Calculations on SiH₃SiH₂ on Rh(211) in the presence of preadsorbed acac (1.7 ligands/nm²) (1.78 nm² cell, acac: acetylacetonate) with r²SCAN+rVV10//rev-vdW-DF2 (remark: the same calculation in rev-vdW-DF2 missed its lab check on clean surfaces; an adsorbed state may be short-lived; the clean surface was searched harder than the layer; the slab's lower magnetic state isn't used; the clean surface's cell may differ in width) yield a ΔΔE_ads vs. clean surface (positive = weaker binding) of 1.09 eV.